| compound | system | method | remark | result |
|---|---|---|---|---|
| amorphous ZrSiO4 | reaction Si-O + NH3 → Si-NH2 + H-O of one molecule with one Si-O bond, at one 1.68 Å bond picked as typical, with the attacked Si bonded to 4 O, and the leaving O to 2 Si and 1 Zr at angles of 87° and 123° to the bond | PBE0-D3(BJ) on r2SCAN+rVV10 geometries | a learned potential made the glass; the highest of 3 saddles; a higher saddle may lie on the way | calculated supercell bandgap at the Γ point in the transition state 5.45 eV |
| a-SiC:H with 42 at.% H (modeled as Si40C44H60) | reaction Si-C + H2S → Si-SH + H-C of one molecule with one Si-C bond, at a representative 1.86 Å Si–C bond, with the attacked Si coordinated by 1 H and 3 C, and the leaving C by 4 Si at 95°, 104° and 109° to that bond | PBE0-D3(BJ) on r2SCAN+rVV10 geometries | the glass is a bond-switching model | calculated gamma-point energy gap of the simulation cell before exposure to the molecule 4.47 eV; calculated zone-center band gap of the supercell with the intact molecule next to the reaction site 4.45 eV; calculated supercell bandgap at the Γ point in the transition state 4.43 eV; calculated HOMO–LUMO gap of the product cell at Γ 4.46 eV |
| silicon-rich hydrogenated amorphous silicon nitride (SiN:H) with 13% H (modelled as Si52N56H16) | reaction Si-Si + NH3 → Si-NH2 + H-Si of one molecule with one Si-Si bond, at one 2.43 Å bond picked for a low transition state, with the attacked Si bonded to 3 N and 1 Si, and the leaving Si to 1 H, 2 N and 1 Si at angles of 106°, 110° and 117° to the bond | PBE0-D3(BJ) on r2SCAN+rVV10 geometries | the glass is a bond-switching model | calculated gamma-point energy gap of the simulation cell before exposure to the molecule 3.99 eV; calculated zone-center band gap of the supercell with the intact molecule next to the reaction site 3.99 eV; calculated HOMO–LUMO gap of the product cell at Γ 3.85 eV |
| amorphous phase of Ta3N5 | reaction Ta-N + HBr → Ta-Br + H-N of one molecule with one Ta-N bond, for one representative 2.18 Å Ta–N bond, attacked Ta coordinated by 6 N, leaving N by 3 Ta, at 92° and 95° to the breaking bond | PBE0-D3(BJ) on r2SCAN+rVV10 geometries | a learned potential made the glass | calculated gamma-point energy gap of the simulation cell before exposure to the molecule 3.05 eV |
| amorphous SiOCN with 11% H (modelled as Si40O40N18C10H14) | reaction Si-N + HBr → Si-Br + H-N of one molecule with one Si-N bond, at one 1.73 Å bond picked as typical, with the attacked Si bonded to 3 O and 1 N, and the leaving N to 3 Si at angles of 115° and 122° to the bond | PBE0-D3(BJ) on r2SCAN+rVV10 geometries | the glass is a bond-switching model | calculated gamma-point energy gap of the simulation cell before exposure to the molecule 6.67 eV; calculated zone-center band gap of the supercell with the intact molecule next to the reaction site 6.66 eV; calculated HOMO–LUMO gap of the product cell at Γ 6.54 eV |
| amorphous phase of La2Si2O7 | reaction La-O + H2S → La-SH + H-O of one molecule with one La-O bond, at one representative 2.43 Å La–O bond, attacked La coordinated by 6 O, leaving O by 1 Si and 2 La at 116° and 136° to that bond | PBE0-D3(BJ) on r2SCAN+rVV10 geometries | a learned potential made the glass | calculated gamma-point energy gap of the simulation cell before exposure to the molecule 6.96 eV; calculated zone-center band gap of the supercell with the intact molecule next to the reaction site 6.83 eV |
| amorphous phase of GeS2 | reaction Ge-S + H2 → Ge-H + H-S of one molecule with one Ge-S bond, single typical site: bond length 2.22 Å, Ge under attack with 4 S neighbors, departing S with 2 Ge neighbors and a bond angle of 106° | PBE0-D3(BJ) on r2SCAN+rVV10 geometries | a learned potential made the glass | calculated gamma-point energy gap of the simulation cell before exposure to the molecule 3.00 eV; calculated zone-center band gap of the supercell with the intact molecule next to the reaction site 3.01 eV; calculated supercell bandgap at the Γ point in the transition state 3.05 eV; calculated HOMO–LUMO gap of the product cell at Γ 3.06 eV |
| amorphous phase of Al3O3N | reaction Al-O + H2 → Al-H + H-O of one molecule with one Al-O bond, for one 1.74 Å bond between the attacked Al (bound to 3 O, 1 N) and the leaving O (bound to 3 Al, at 117° and 126° to the bond), selected for a low-energy transition state | PBE0-D3(BJ) on r2SCAN+rVV10 geometries | a learned potential made the glass; the attacked bond doesn't fully break | calculated supercell bandgap at the Γ point in the transition state 5.66 eV; calculated HOMO–LUMO gap of the product cell at Γ 5.44 eV |
| amorphous phase of MgAl2O4 | reaction Al-O + HF → Al-F + H-O of one molecule with one Al-O bond, at one 1.84 Å bond chosen for a low-energy saddle point, where the Al under attack has 5 O neighbours and the leaving O has 2 Al and 1 Mg, its other bonds lying at 94° and 141° to this one | PBE0-D3(BJ) on r2SCAN+rVV10 geometries | a learned potential made the glass | calculated gamma-point energy gap of the simulation cell before exposure to the molecule 6.06 eV; calculated zone-center band gap of the supercell with the intact molecule next to the reaction site 6.05 eV |
| a-SiOC (9 at.% C, H-free, Si42C10O64 supercell) | reaction Si-C + HCl → Si-Cl + H-C of one molecule with one Si-C bond, for a single 1.88 Å bond picked because its product lies low, with 3 O and 1 C on the attacked Si and 4 Si on the leaving C, at 108°, 110° and 128° to the bond | PBE0-D3(BJ) on r2SCAN+rVV10 geometries | the glass is a bond-switching model | calculated gamma-point energy gap of the simulation cell before exposure to the molecule 6.84 eV; calculated zone-center band gap of the supercell with the intact molecule next to the reaction site 6.84 eV; calculated HOMO–LUMO gap of the product cell at Γ 6.80 eV |
| amorphous phase of Hf2Si2O5N2 | reaction Si-N + H2 → Si-H + H-N of one molecule with one Si-N bond, one representative bond, length 1.69 Å, reacting Si center with 2 O and 2 N neighbors, departing N with 3 Si at 120° and 151° relative to the bond | PBE0-D3(BJ) on r2SCAN+rVV10 geometries | a learned potential made the glass | calculated gamma-point energy gap of the simulation cell before exposure to the molecule 4.85 eV; calculated zone-center band gap of the supercell with the intact molecule next to the reaction site 4.85 eV |
| amorphous phase of Zn2SiO4 | reaction Zn-O + HF → Zn-F + H-O of one molecule with one Zn-O bond, at one representative 1.95 Å Zn–O bond, attacked Zn coordinated by 4 O, leaving O by 1 Si and 2 Zn at 109° and 135° to that bond | r2SCAN+rVV10 | a learned potential made the glass; the attacked bond doesn't fully break; a higher saddle may lie on the way | calculated supercell bandgap at the Γ point in the transition state 2.80 eV |
| a-BN (sp²) | reaction B-N + HBr → B-Br + H-N of one molecule with one B-N bond, for one representative 1.46 Å B–N bond, attacked B coordinated by 3 N, leaving N by 3 B, at 121° and 129° to the breaking bond | r2SCAN+rVV10 | the glass is a bond-switching model | calculated gamma-point energy gap of the simulation cell before exposure to the molecule 2.60 eV |
| amorphous SiBCN with 8% H (modelled as Si28B24N54C8H10) | reaction Si-C + CH3OH → Si-OCH3 + H-C of one molecule with one Si-C bond, at one 1.81 Å bond picked as typical, with the attacked Si bonded to 2 N and 2 C, and the leaving C to 2 B and 2 Si at angles of 81°, 104° and 132° to the bond | PBE0-D3(BJ) on r2SCAN+rVV10 geometries | the glass is a bond-switching model; this glass's gap and easiest reactions may be those of defects; the attacked bond doesn't fully break | calculated supercell bandgap at the Γ point in the transition state 4.24 eV; calculated HOMO–LUMO gap of the product cell at Γ 4.21 eV |
| porous organosilicate glass (SiCOH) with two methyl groups to three Si (modelled as Si27C18O45H54) | reaction Si-CH3 + H2S → Si-SH + CH4 of one molecule with one Si-CH3 bond, at one 1.84 Å bond picked for a low transition state, with the attacked Si bonded to 3 O and 1 C, and the leaving C to 3 H and 1 Si at angles of 111°, 111° and 112° to the bond | r2SCAN+rVV10 | the glass is a bond-switching model | calculated gamma-point energy gap of the simulation cell before exposure to the molecule 6.24 eV; calculated zone-center band gap of the supercell with the intact molecule next to the reaction site 5.33 eV; calculated supercell bandgap at the Γ point in the transition state 4.62 eV; calculated HOMO–LUMO gap of the product cell at Γ 5.47 eV |
| borophosphosilicate glass (BPSG) with 3 B and 2 P atoms per 14 Si atoms (Si28B6P4O75 cell) | reaction B-O + CH3OH → B-OCH3 + H-O of one molecule with one B-O bond, at one B–O–Si linkage of 155° chosen for a low-energy product, scissile bond 1.35 Å, 3 O around the attacked B, 1 B and 1 Si around the leaving O | PBE0-D3(BJ) on r2SCAN+rVV10 geometries | the glass is a bond-switching model | calculated gamma-point energy gap of the simulation cell before exposure to the molecule 7.81 eV; calculated zone-center band gap of the supercell with the intact molecule next to the reaction site 7.84 eV; calculated HOMO–LUMO gap of the product cell at Γ 7.75 eV |
| organosilicate glass (SiCOH) with one methyl group to three Si (modelled as Si30C10O55H30) | reaction Si-O + H2S → Si-SH + H-O of one molecule with one Si-O bond, at one 1.6 Å bond picked as typical, with the attacked Si bonded to 4 O, and the leaving O to 2 Si at an angle of 145° to the bond | PBE0-D3(BJ) on r2SCAN+rVV10 geometries | the glass is a bond-switching model | calculated gamma-point energy gap of the simulation cell before exposure to the molecule 7.95 eV; calculated zone-center band gap of the supercell with the intact molecule next to the reaction site 6.53 eV; calculated supercell bandgap at the Γ point in the transition state 6.19 eV; calculated HOMO–LUMO gap of the product cell at Γ 6.59 eV |
| amorphous MgSiO3 | reaction Mg-O + H2 → Mg-H + H-O of one molecule with one Mg-O bond, at one 1.91 Å bond picked for a low transition state, with the attacked Mg bonded to 5 O, and the leaving O to 1 Si and 2 Mg at angles of 88° and 170° to the bond | PBE0-D3(BJ) on r2SCAN+rVV10 geometries | a learned potential made the glass | calculated gamma-point energy gap of the simulation cell before exposure to the molecule 6.18 eV; calculated zone-center band gap of the supercell with the intact molecule next to the reaction site 6.17 eV |
| amorphous phase of LaAlO3 | reaction La-O + CH3OH → La-OCH3 + H-O of one molecule with one La-O bond, for one 2.45 Å bond chosen for a low-energy transition state, attacked La bonded to 7 O, leaving O bonded to 1 Al and 2 La at 96° and 122° to that bond | PBE0-D3(BJ) on r2SCAN+rVV10 geometries | a learned potential made the glass | calculated gamma-point energy gap of the simulation cell before exposure to the molecule 6.00 eV |
| amorphous phase of GeSe | reaction Ge-Se + NH3 → Ge-NH2 + H-Se of one molecule with one Ge-Se bond, single typical site: bond length 2.4 Å, Ge under attack with 4 Se neighbors, departing Se with 2 Ge neighbors and a bond angle of 98° | r2SCAN+rVV10 | a learned potential made the glass | calculated gamma-point energy gap of the simulation cell before exposure to the molecule 0.90 eV; calculated zone-center band gap of the supercell with the intact molecule next to the reaction site 0.93 eV; calculated HOMO–LUMO gap of the product cell at Γ 0.82 eV |
| amorphous HfSiO4 | reaction Hf-O + HBr → Hf-Br + H-O of one molecule with one Hf-O bond, at one 1.99 Å bond picked for a low transition state, with the attacked Hf bonded to 5 O, and the leaving O to 1 Si and 1 Hf at an angle of 109° to the bond | PBE0-D3(BJ) on r2SCAN+rVV10 geometries | a learned potential made the glass | calculated gamma-point energy gap of the simulation cell before exposure to the molecule 6.72 eV; calculated zone-center band gap of the supercell with the intact molecule next to the reaction site 6.25 eV |
| amorphous TeO2 | reaction Te-O + NH3 → Te-NH2 + H-O of one molecule with one Te-O bond, at one 2.03 Å bond picked as typical, with the attacked Te bonded to 4 O, and the leaving O to 2 Te at an angle of 123° to the bond | PBE0-D3(BJ) on r2SCAN+rVV10 geometries | a learned potential made the glass; the attacked bond doesn't fully break | calculated supercell bandgap at the Γ point in the transition state 4.41 eV |
| amorphous phase of ZnSnO3 | reaction Zn-O + NH3 → Zn-NH2 + H-O of one molecule with one Zn-O bond, at one representative 2.09 Å Zn–O bond, attacked Zn coordinated by 4 O, leaving O by 2 Sn and 1 Zn at 95° and 140° to that bond | r2SCAN+rVV10 | a learned potential made the glass | calculated gamma-point energy gap of the simulation cell before exposure to the molecule 1.22 eV; calculated zone-center band gap of the supercell with the intact molecule next to the reaction site 1.22 eV; calculated supercell bandgap at the Γ point in the transition state 1.14 eV; calculated HOMO–LUMO gap of the product cell at Γ 1.29 eV |
| non-crystalline SiOₓ of composition x = 1.75 (Si40O70 cell) | reaction Si-Si + HCl → Si-Cl + H-Si of one molecule with one Si-Si bond, one typical site, d(Si–Si) = 2.38 Å, attacked Si bound to 3 O + 1 Si, leaving Si to 3 O + 1 Si, ∠(attacked–leaving–neighbor) = 107°, 108°, 118° | r2SCAN+rVV10 | the glass is a bond-switching model | calculated gamma-point energy gap of the simulation cell before exposure to the molecule 4.81 eV; calculated zone-center band gap of the supercell with the intact molecule next to the reaction site 4.75 eV; calculated supercell bandgap at the Γ point in the transition state 4.02 eV; calculated HOMO–LUMO gap of the product cell at Γ 4.85 eV |